Formula  Symmetry  System  Method  Remark  Result
trigonal InGaAsSb  P3m1, no. 156  point defect Ti(Ga), 1-in-9 replacement  DFT-PBEsol  -  energy of substitution 0.79 eV
monoclinic Ca2Cr3O8  C2/m, no. 12  -  DFT-PBEsol  -  a 10.90 Å; b-axis lattice constant 5.901 Å; unit-cell parameter c 4.943 Å; density 4.055 g cm⁻³; average nearest-neighbor distance ⟨dNN⟩ 1.936 Å; conventional-cell β 110.3 deg
monoclinic Ge2PtS2Te2  C2/m, no. 12  sheet, 1-layer slab  rVV10  -  electron effective mass m* 0.27 m0
Zr2TiN2  C2/m  (010) surface, 9.2 Å film  DFT (r2SCAN)  -  surface energy per unit area 1.70 J m⁻²
Al2BAs3  Imm2  (010) surface, 5.7 Å film  PET-OMat-S+D3(BJ) (machine-learned potential)  -  surface energy per unit area 1.21 J m⁻²
tetragonal Ba2AgZn3Sn4  P-4m2, no. 115  neutral point defect Sn(Zn) (4-fold site), 30-atom host supercell  hybrid DFT (HSE06)  -  near-Fermi-level density of states (DOS, window half-width ≈ 0.4 eV) 0.266 states/eV per atom
hexagonal AuCu5  P-62m, no. 189  -  DFT (r2SCAN)  -  a 4.524 Å; unit-cell parameter c 4.251 Å; density 11.34 g cm⁻³; average nearest-neighbor distance ⟨dNN⟩ 2.575 Å; separation of the closest pair of atoms 2.555 Å
orthorhombic Mg5ZrTa3  Imm2, no. 44  -  SG4  -  formation energy 0.15 eV per atom
W2S3Te  -  point defect Se(S) (site 2 of 3) in a sheet, Se doping level: 4.17%  HISS  doubtful  ionization potential 6.42 eV
tetragonal Ti2Ag  I4/mmm, no. 139  point defect Si(Ag), 1-in-9 replacement  BLYP  -  near-Fermi-level density of states (DOS, window half-width ≈ 0.4 eV) 0.953 states/eV per atom
orthorhombic Hf2WIrO8  Cmmm, no. 65  neutral point defect O(i), 24-atom host supercell, chemical potentials taken from the elemental phases  DFT-PBEsol  -  E_form -1.25 eV
orthorhombic YScIn2N4  Cmmm, no. 65  neutral point defect O(i), 32-atom host supercell  HISS  -  calculated largest Eg near the Fermi energy 1.942 eV; calculated energy separation between the highest filled and lowest empty states 1.942 eV
tetragonal Zr5C2N3  I4/mmm, no. 139  neutral point defect V(N) (site 2 of 2), 50-atom host supercell, chemical potentials taken from the elemental phases  DFT (LDA)  doubtful: it includes the strain energy of another functional's geometry  E_form 3.87 eV
Sn5GeSe6  C2/m  neutral Se vacancy (site 1 of 2), 36-atom cell, from the pure elements  DFT-PBEsol  doubtful: the cell's symmetry or starting geometry may have kept it from a lower structure  E_form 2.13 eV
Ta2Ru  I4/mmm  (001) surface, 4.8 Å film  vdW-DF2  -  E_vac − EF 4.13 eV
hexagonal Zr6Ga2Al  P-62m, no. 189  (10-10) face, 13.0 Å thin film  hybrid DFT (HSE06)  doubtful: it includes the strain energy of another functional's geometry  surface energy per unit area 1.97 J m⁻²
orthorhombic BaCaPb  Pnma, no. 62  (100) face, 8.8 Å thin film  DFT-PBEsol  doubtful: the cells may differ in a second way, such as a distortion that only some of them made, so their differences needn't come from the stated change  E_vac − EF 3.58 eV
AgSb2F12  P-1  sheet, 2 layers  r²SCAN+D3(BJ)  -  average nearest-neighbor distance ⟨dNN⟩ 1.912 Å; thickness excluding van der Waals radii 15.87 Å; mean interlayer distance 8.343 Å
PbZrO3  P21/c  N substituting for O (next to 3 Zr), 1 in 24  r²SCAN+rVV10  -  net spin magnetisation per cell 1 Bohr magnetons; largest single-site spin moment (m_max) 0.666 Bohr magnetons
tetragonal TiRh3In2  P4/mmm, no. 123  point defect Ta(Ti), 1-in-4 replacement  DFT (r2SCAN)  -  energy of substitution 0.92 eV
rhombohedral ZrS2  R-3m, no. 166  sheet, 1-layer slab  DFT (LDA)  -  hole effective mass (harmonic mean over directions) 0.229 m0
monoclinic Cr2MnZnF8  C2/m, no. 12  -  DFT (r2SCAN)  not the ground state; doubtful  hole effective mass (harmonic mean over directions) 6.630 m0
NbCo3  Pmmn  -  MACE-MPA-0 (machine-learned potential)  -  atomic volume 12.3 A^3/atom
cubic Ba3AlO  Pm-3m, no. 221  -  AM05  -  near-Fermi-level density of states (DOS, window half-width ≈ 0.4 eV) 0.819 states/eV per atom
hexagonal UPtIn  P-62m, no. 189  (10-10) face, 12.6 Å thin film  DFT-PBEsol  -  surface energy per unit area 1.58 J m⁻²
monoclinic K2IrBr6  C2/m, no. 12  (001) face, 11.9 Å thin film  DFT (LDA)  -  near-Fermi-level density of states (DOS, window half-width ≈ 0.2 eV) 0.967 states/eV per atom; near-EF spin polarization -28.22 %; largest single-site spin moment (m_max) 0.369 Bohr magnetons
Si5GeSn4  Imm2  neutral Sn vacancy (site 3 of 4), 30-atom cell  optPBE-vdW  -  calculated energy separation between the highest filled and lowest empty states 0.000 eV
rhombohedral Sc7AlN8  R-3m, no. 166  -  DFT (r2SCAN)  -  formation energy -2.07 eV per atom
orthorhombic In3N2P  Cmc21, no. 36  point defect Ga(In) (site 3 of 3), 1-in-12 replacement  DFT-PBEsol  -  a 3.683 Å; b-axis lattice constant 19.38 Å; unit-cell parameter c 6.033 Å; mean distance between the dopant and its 2 nearest neighbours 2.000 Å; relative change in mean atomic volume -2.191 %
tetragonal Sr5Ge3  I4/mcm, no. 140  point defect Ga(Ge) (8-fold site), 1-in-12 replacement  DFT (r2SCAN)  -  near-Fermi-level density of states (DOS, window half-width ≈ 0.4 eV) 0.581 states/eV per atom
monoclinic MgCd5Hg2Se8  Cm, no. 8  -  hybrid DFT (HSE06)  -  average bond length from Cd to its 4 closest atoms 2.660 Å; average bond length from Mg to its 4 closest atoms 2.595 Å
rhombohedral KBiSeTe  R3m, no. 160  -  DFT-PBEsol  -  incompressibility 31 GPa